Calculated properties

Q: What does r²SCAN give for an O atom (bonded to 1 In and 3 Zn; 3.15 Å from the defect) at interstitial H (charge +1; as a hydroxyl; nearest metals Ga at 2.3 Å, Zn at 2.4 Å, Ga at 2.8 Å, In at 3.1 Å and Zn at 3.2 Å) in a-In–Ga–Zn–O with cation ratio In:Ga:Zn = 4:2:3 (remark: such values missed their lab check; a learned potential made the glass; the sign means little, as η is near 1)?
A: The ¹⁷O quadrupolar coupling constant C_Q is 1.88 MHz and the EFG asymmetry parameter η is 0.96.

Task: estimate the HSE06 result for the arsenic interstitial (Asᵢ) in alpha-quartz germanium dioxide [P3₁21] (in the lowest form on its migration path) (remark: a rival form or path lies close; not checked against measurements).
Answer: charge-state +3 relaxation volume, Fermi level pinned to the valence band edge 2.5 Å³ and relaxation volume for q = +3, EF at the CBM 29.4 Å³

Task: estimate the HSE06 result for the carbon–phosphorus complex (CN–PSi) in β-silicon nitride [P6₃/m] (charge +1, spin 1/2, on the N site with 3 Si at a mean 1.73 Å, about Cs symmetry, nucleus: Si with 3 N at 1.72 to 1.73 Å and 1 C at 1.84 Å, 1.84 Å from the atom with the most spin, mean of 2 alike) (remark: the isotropic part lacks core polarization).
Answer: weakest principal silicon-29 hyperfine coupling 31.6 MHz, ²⁹Si A-tensor principal component of second-largest magnitude 33.4 MHz and largest-magnitude principal value of the ²⁹Si hyperfine tensor 35.3 MHz

Q: What does RPBE//rev-vdW-DF2 give for the reaction 2 Ru(Me-amd)2(CO)2(g) + 3 SiH2I2(g) → Ru2Si3(s) + 4 CH3NCCH2(g) + 4 HCN(g) + 4 CO(g) + 9 H2(g) + 3 I2(g) (Me-amd: N,N'-dimethylacetamidinate) (remark: this method missed its lab check, putting depositions too far uphill)?
A: The electronic energy of reaction is 15.59 eV, the reaction free energy ΔG(T = 200 °C, pi = 1 bar for each gas) is 0.85 eV, the reaction free energy ΔG(T = 300 °C, pi = 1 bar for each gas) is -1.74 eV and the reaction free energy ΔG(T = 400 °C, pi = 1 bar for each gas) is -4.33 eV.

Task: estimate the RPBE ΔSCF on r²SCAN+rVV10 geometries result for an F atom (bonded to Al of the surface) of reacted CF2 (split into CF (on Ru) and F (on Al)) on clean RuAl(110) (coverage 1.00 per nm²) (remark: its lab check passed, but had no case like this; other products may be lower).
Answer: fluorine 1s electron binding energy below the Fermi level after calibration against a single experimental peak 684.14 eV

Q: What does RPBE//rev-vdW-DF2 give for C₂H₂ on Si-terminated tetragonal WSi₂(112) (remark: the same calculation in rev-vdW-DF2 missed its lab check)?
A: The adsorption energy (negative values indicate binding) is -1.59 eV and the energy of formation from CH₄(g) and H₂(g) is 2.95 eV.

Q: What does PBEsol give for a Ti vacancy in a stack of amorphous SiO2 between TiN(001) electrodes with 1.7 more O per nm² (in the electrode's outer plane at interface 1, at a site bonded to 5 N, 8.6×10¹³ per cm²) (remark: one site in one model; only its sign was checked against measurements)?
A: The change in n-type Schottky barrier height, ΔSBH_n (positive with rising EWF) is 0.08 eV.

Task: estimate the RPBE//rev-vdW-DF2 result for the reaction CH2CH(CH)O* → CH2CH(C)O* + H* on Mo(111).
Answer: activation energy (Ea) relative to the adsorbed reactant state 0.38 eV

Q: What does ωB97M-V/SMD//B3LYP-D4 with no outer waters give for [CdCl₂(H₂O)₄] dissolved in water (octahedral, singlet)?
A: The intrinsic atomic orbital (IAO) charge of the Cd atom is 1.49 e, the average net charge per Cl ligand from IAO population analysis is -0.83 e, the average intrinsic atomic orbital (IAO) charge per coordinated water molecule is 0.04 e and the maximum hydrogen IAO charge is 0.424 e.

Q: What does ωB97M-V//ωB97X-D3(BJ) give for the gas-phase EI fragmentation pathway RhCl(CO)₂ + e⁻ → Rh(CO)₂ + Cl⁺ + 2e⁻ (remark: not checked against measurements)?
A: The 0 K thermochemical threshold energy is 16.66 eV.

Task: estimate the rev-vdW-DF2//r²SCAN+rVV10 result for InGaZnO₄ (amorphous, initially bare) after HF adsorption to a surface coverage of 0.9 per square nanometer (1.16 nm² cell) (remark: one patch of a glass that a learned potential made).
Answer: change in the vacuum level from the unmodified surface, with potentials aligned deep in the slab -0.53 eV

Task: estimate the r²SCAN+rVV10 result for a free-standing (100) slab of tetragonal (P42/nmc) Hf₀.₅Zr₀.₅O₂ with 8 cation layers (indexed on a 3.6 × 3.6 × 5.2 Å cell, Hf and Zr in alternate planes, with 3 × (O replaced by NH) on each face per 37 Å² cell) (remark: not checked against measurements; it may have no barrier to the lower form; only metastable).
Answer: (d_1,2 − d_bulk)/d_bulk for cation planes numbered from the surface (mean over both sides of the slab) -14.9 %, (d_2,3 − d_bulk)/d_bulk for cation planes numbered from the surface (mean over both sides of the slab) 5.2 %, (d_3,4 − d_bulk)/d_bulk for cation planes numbered from the surface (mean over both sides of the slab) 0.4 % and (d_4,5 − d_bulk)/d_bulk for cation planes numbered from the surface (mean over both sides of the slab) -0.3 %

Task: estimate the binary-encounter-Bethe (BEB) theory on Hartree-Fock orbitals with an ωB97M-V threshold result for gaseous Ph (name: phenyl radical) (remark: not checked against measurements).
Answer: electron-impact ionisation rate coefficient for Maxwellian electrons at kT = 2 eV 4.1e-16 m³/s, electron-impact ionisation rate coefficient for Maxwellian electrons at kT = 3 eV 2.9e-15 m³/s, electron-impact ionisation rate coefficient for Maxwellian electrons at kT = 5 eV 1.7e-14 m³/s and electron-impact ionisation rate coefficient for Maxwellian electrons at kT = 10 eV 8.5e-14 m³/s

Q: What does PBE0-D3(BJ) on r²SCAN+rVV10 geometries give for one HCl molecule in amorphous phosphosilicate with a 1:8 phosphorus-to-silicon atom ratio (represented by Si₃₂P₄O₇₄) (at one cell's bottleneck, in a ring of 9 Si, 1 P and 10 O atoms, centred 2.23 Å from the nearest atom of the undisturbed glass, closest contact H to O 2.14 Å) (remark: not checked against measurements; the glass is a bond-switching model; for the intact gas, which may also react with the glass)?
A: The permeation energy barrier ΔE_perm (top of the easiest pathway through the glass, with the free gas as zero) is 0.96 eV and the overall diffusion barrier along the optimal minimum-energy path (MEP) through the glass, referenced to the lowest-energy site is 1.30 eV.

Task: estimate the r²SCAN ΔSCF on r²SCAN+rVV10 geometries result for a surface Co atom (bonded to 9 Co, and to Cl and Mo of the adsorbate; 0.2 Å above the adsorbate-free surface's top heavy atom) beside reacted MoOCl4 (split into Cl2MoO (on Co) and 2 × Cl (on Co)) on Co(0001) (clean surface) (coverage 1.19 per nm²) (remark: its lab check passed, but had no case like this; its calibration, in a metal, may not carry over; other products may be lower; about the mean of a spin-split line).
Answer: cobalt 2p3/2 electron binding energy below the Fermi level after calibration against a single experimental peak 778.35 eV

Q: What does RPBE//rev-vdW-DF2 give for Ta(CH3C(CH2)CH3)I4 adsorbed on Al-terminated Al3Ta(110) (remark: the same calculation in rev-vdW-DF2 missed its lab check)?
A: The E_f (vs. Ta(s), CH₄(g), HI(g), H₂(g)) is 1.12 eV.

Q: What does r²SCAN ΔSCF on HSE06+D3(BJ) geometries give for an O atom (bonded to 1 H at 0.97 Å and 2 Al at 1.84 to 1.96 Å; 1.3 Å into the amorphous Al2O3 from the interface) in a stack of amorphous Al₂O₃ film on a monolayer of WSe₂ (remark: atoms' shifts narrowly missed their lab check; one small model of the interface)?
A: The ΔEB(O 1s) referenced to the average line position inside the a-Al₂O₃ layer is 1.41 eV.

Q: What does r²SCAN+rVV10 give for a free-standing (001) film of 6 cation layers cut from polar orthorhombic (Pca21) HfO2 (polar axis c, 1×2 cell, with 2 × (OH⁻ added on the positive face and H⁺ added on the negative face), doped with 1 Ti for Hf per 52 Å² cell, dopants in the middle layers) (remark: not checked against measurements)?
A: The effective coordination number averaged over Ti sites is 5.3, the average Ti bond length is 1.978 Å, the average Bader charge of Ti is 2.33 e and the mean per-bond change in bond vector at large distances from the dopants is 0.01 Å.

Q: What does RPBE//r²SCAN+rVV10 give for the reaction H* + H* → H2(g) (recombinative desorption; both atoms leave one Si atom) with both atoms from the first of two neighbouring top atoms that aren't dimerised (SiH-H and SiH-H) on Si(001)-(2×1)-H surface with the in-plane lattice strained +3.0% from its unstrained value (2.51 nm² cell) (remark: not checked against measurements; includes a rearrangement after desorption)?
A: The energy needed to release the adsorbed product into the gas phase is -0.34 eV.

Q: What does r²SCAN on r²SCAN+rVV10 geometries give for one CO2 molecule in amorphous porous organosilicate (SiCOH) with a 2:3 molar ratio of methyl groups to silicon (Si₂₇C₁₈O₄₅H₅₄ structural model) (at one cell's bottleneck, centred 2.64 Å from the nearest atom of the undisturbed glass, closest contact C to H 2.75 Å) (remark: not checked against measurements; the glass is a bond-switching model; one of the path's saddles is unconfirmed, so the barrier may be too low; a lower path may be missing)?
A: The permeation energy barrier ΔE_perm (top of the easiest pathway through the glass, with the free gas as zero) is -0.04 eV and the overall diffusion barrier along the optimal minimum-energy path (MEP) through the glass, referenced to the lowest-energy site is 0.13 eV.

Task: estimate the transition-state theory on RPBE with r²SCAN+rVV10's prefactor result for a single Ir adatom on Cu(111) under 1.5% of biaxial compression (remark: not checked against measurements; only a scale, as the barrier is under 3 kT).
Answer: rate constant k_hop(100 °C) per path, easiest direction 1.2e+11 s⁻¹, rate constant k_hop(250 °C) per path, easiest direction 2.7e+11 s⁻¹ and rate constant k_hop(400 °C) per path, easiest direction 4.2e+11 s⁻¹

Q: What does r²SCAN give for P on C's site next to a vacancy of Si in 4H-SiC [P63mc] (on the hexagonal site of C and the quasi-cubic site of Si, net spin 1 μB at charge -2 and 0 μB at charge -3, in a metastable form at charge -3) (remark: the same atoms are lower as another defect; this method missed its lab check)?
A: The (2-/3-) thermodynamic transition level above the valence band edge is 2.50 eV and the (2-/3-) thermodynamic transition level below the conduction band edge is 0.11 eV.

Q: What does PBE0-D3(BJ) give for the gas-phase reaction Ir(hfac)(cod) + H2 → IrH(cod) + Hhfac (cod: 1,5-cyclooctadiene, hfac: hexafluoroacetylacetonato) (remark: not checked against measurements; the saddle lies below the separated products; oxidative addition wasn't searched)?
A: The ΔH^‡ at 298 K for one step, referenced to isolated reactants is 85.6 kJ/mol and the entropy of activation at 298 K and 1 bar (elementary step, from separated reactants) is -107 J/(mol K).

Q: What does HISS give for three-coordinated Ge defect (2 × Ge, 1 × O neighbors) near the interface of Ge(001) with GeO₂ (0.9 Å into the Ge from interface 1, total charge +1, reaction: Ge-H → bare Ge + H in a nearby bond) (remark: one path at one site in one model; not checked against measurements)?
A: The energy of the transition state relative to the neutral passivated site alone and a hole at the valence edge of Ge is 2.47 eV.